Computed values

When Bi on Mg's site in MgZn3Se4 [P-43m] (an ordered alloy) is calculated with DD-RSH-CAM (remark: a lower state may be missing), the no-phonon line energy for hole trapping by the defect in charge state 0 is 2.64 eV, the Franck-Condon shift d_FC for capture of a hole by a center of charge 0 is 0.82 eV, the average phonon energy for hole capture in charge state 0 is 14 meV, the lower-bound estimate of the Huang–Rhys parameter S for hole trapping in charge state 0 is 57.9, the classical barrier for nonradiative hole capture in charge state 0 is 1.00 eV and the PL peak position for radiative hole capture by the 0 charge state is 1.82 eV. When interstitial Ru in Al3N4Y [Cm] (atomically ordered alloy) is calculated with r2SCAN with HSE06 band edges (remark: a lower state may be missing; the guest may have taken a host atom's site), the zero-phonon energy for electron capture at a centre of charge +2 is 1.87 eV, the d_FC (electron capture, initial charge state +2) is 0.82 eV, the mean phonon energy E_ph for capture of an electron by the +2 charge state is 54 meV, the lower limit of the Huang-Rhys parameter for electron capture at q = +2 is 15.3, the classical barrier for nonradiative electron capture in the +2 charge state is 0.34 eV and the emission linewidth at 300 K for electron capture by the +2 charge state is 0.56 eV. When a Br atom occupying an O lattice site in cubic Dy2O3 is calculated with DD-RSH-CAM (remark: a lower state may be missing; this method missed its lab check on levels), the no-phonon line energy for hole trapping by the defect in charge state 0 is 5.67 eV, the Franck-Condon shift d_FC for capture of a hole by a center of charge 0 is 1.12 eV, the average phonon energy for hole capture in charge state 0 is 50 meV, the lower-bound estimate of the Huang–Rhys parameter S for hole trapping in charge state 0 is 22.6, the classical barrier for nonradiative hole capture in charge state 0 is 4.59 eV and the PL peak position for radiative hole capture by the 0 charge state is 4.54 eV. When interstitial Ta in α-Bi2Te3 is calculated with hybrid DFT (HSE06) (remark: a lower state may be missing; a charge may not be stable; this method missed its lab check on levels), the zero-phonon energy for electron capture at a centre of charge +4 is 0.56 eV, the d_FC (electron capture, initial charge state +4) is 0.08 eV, the PL peak position for radiative electron capture by the +4 charge state is 0.49 eV and the emission linewidth at 300 K for electron capture by the +4 charge state is 0.15 eV.